First-principles data

Within HSE06@PBE, a (010) slab of AlGaAs2 [Cm, monoclinic] (10.0 Å thick film) is found to have an ionization potential of 5.66 eV.
A Cd_Ga center in a sheet of Al3Ga2InTe6 (substitution level 1/6) was studied in DFT (PBE) (remark: doubtful), where its ionization potential equals 4.89 eV.